DFT results

## K2Sc2PaS6 (C2/m)
r²SCAN+rVV10 results
sizes of spin moments (with spin-orbit coupling, Pa): 0.77 μB
net spin moment (with spin-orbit coupling): 0.93 μB per formula unit

## KAuPuS3 (Cmcm, #63)
r²SCAN+rVV10 results
sizes of spin moments (with spin-orbit coupling, Pu): 3.91 μB

## Cs2MnNpO6 (I4/mmm, #139)
r²SCAN+U results
sizes of spin moments (with spin-orbit coupling, Mn): 3.22 μB

## KCa2PuBr8 (P2/m)
r²SCAN+rVV10 results
sizes of spin moments (with spin-orbit coupling, Pu): 4.64 μB
net spin moment (with spin-orbit coupling): 4.86 μB per formula unit

## Na3OsO4(OH)2 (P21/m, #11)
r2SCAN results
sizes of spin moments (with spin-orbit coupling, Os): 0.35 μB

## PuGeI6 (C2/m)
r²SCAN+rVV10 results
sizes of spin moments (with spin-orbit coupling, Pu): 4.16 μB

## Np2BrF6 (C2/m, #12)
r²SCAN+U results
sizes of spin moments (with spin-orbit coupling, Np): 2.91 μB
net spin moment (with spin-orbit coupling): 6.74 μB per formula unit

## HfTiTaNb (P4mm)
r2SCAN results
sizes of spin moments (with spin-orbit coupling, Ti): 0.94 μB
sizes of spin moments (with spin-orbit coupling, Ta): 0.27 μB

## K2Cr2UTe6 (C2/m, #12)
r²SCAN+rVV10 results
sizes of spin moments (with spin-orbit coupling, Cr): 3.22 μB
sizes of spin moments (with spin-orbit coupling, U): 2.04 μB
net spin moment (with spin-orbit coupling): 7.94 μB per formula unit

## TlBaMoF6 (P-31c, #163)
r²SCAN+U results
sizes of spin moments (with spin-orbit coupling, Mo): 1.74 μB
net spin moment (with spin-orbit coupling): 3.00 μB per formula unit

## Hf2CoB2 (Cmmm, #65)
r2SCAN results
sizes of spin moments (with spin-orbit coupling, Co): 1.49 μB
net spin moment (with spin-orbit coupling): 1.17 μB per formula unit

## Ba2ScSnO6 (Fm-3m, #225)
r2SCAN results
sizes of spin moments (with spin-orbit coupling, O): 0.17 μB
net spin moment (with spin-orbit coupling): 1.00 μB per formula unit

## Pb2NiPuO8 (Cmmm, #65)
r²SCAN+U results
sizes of spin moments (with spin-orbit coupling, Ni): 1.70 μB
sizes of spin moments (with spin-orbit coupling, Pu): 1.85 μB

## CsHgGa2Br8 (R-3, #148)
r²SCAN+rVV10 results
sizes of spin moments (with spin-orbit coupling, Hg): 0.39 μB

## Cu2NpO4 (C2/m, #12)
r2SCAN results
sizes of spin moments (with spin-orbit coupling, Np): 1.10 μB
net spin moment (with spin-orbit coupling): 0.92 μB per formula unit

## CeAgSn (P63mc)
r2SCAN results
sizes of spin moments (with spin-orbit coupling, Ce): 1.05 μB

## Re2OCl8 (C2/m, #12)
r²SCAN+rVV10 results
sizes of spin moments (with spin-orbit coupling, Re): 0.67 μB

## CoSnF4 (P-1, #2)
r²SCAN+U results
sizes of spin moments (with spin-orbit coupling, Co): 2.64 μB

## Re3Fe2 (P4132, #213)
r2SCAN results
sizes of spin moments (with spin-orbit coupling, Fe): 2.23 μB
net spin moment (with spin-orbit coupling): 3.89 μB per formula unit

## Sr3Ce2PuAs6 (C2/m, #12)
r²SCAN+rVV10 results
sizes of spin moments (with spin-orbit coupling, Pu): 4.13 μB

## Fe6Co5Ir (Immm, #71)
r2SCAN results
sizes of spin moments (with spin-orbit coupling, Fe): 3.13 μB
sizes of spin moments (with spin-orbit coupling, Co): 1.98 μB
sizes of spin moments (with spin-orbit coupling, Ir): 0.84 μB
net spin moment (with spin-orbit coupling): 28.31 μB per formula unit

## CsOsTaO6 (Imma, #74)
r2SCAN results
sizes of spin moments (with spin-orbit coupling, Os): 0.79 μB
net spin moment (with spin-orbit coupling): 1.88 μB per formula unit

## MnCmSe3 (Cmcm, #63)
r2SCAN results
sizes of spin moments (with spin-orbit coupling, Mn): 4.00 μB
sizes of spin moments (with spin-orbit coupling, Cm): 6.63 μB
net spin moment (with spin-orbit coupling): 10.85 μB per formula unit

## Na2CaUTe4 (P2/m, #10)
r²SCAN+rVV10 results
sizes of spin moments (with spin-orbit coupling, U): 2.05 μB
net spin moment (with spin-orbit coupling): 1.93 μB per formula unit